Simulation summary

crystal, space group, method, remark, result
NbSiBr₆Cl₂, C2/m, r²SCAN+rVV10, -, atomic volume 33.7 Å³/atom
K₃Fe₂S₄, P1̄, r2SCAN, -, atomic volume 27.5 Å³/atom
Li₂CoF₄, P1̄, r2SCAN, the magnetic order is undecided, magnetization M 0.26 μB per atom
Sc₃Zr₃C₂S₄, P6̄m2, r2SCAN, the magnetic order is undecided, largest site-resolved magnetic moment 0.34 μ_B; magnetisation μ0M 0.05 T; Fermi-level spin polarization magnitude 7 %; energy of the lowest non-ferromagnetic order relative to the ferromagnetic state 0.4 meV per magnetic atom